Computed values

DFT (PBEsol) gives KMgZnBO3Cl2 [R3] a longitudinal wave velocity of the polycrystalline aggregate of 4.663 km s⁻¹, a transverse acoustic velocity vT in polycrystalline form of 2.472 km s⁻¹ and an elastic-constant Debye temperature TD of 298.8 K.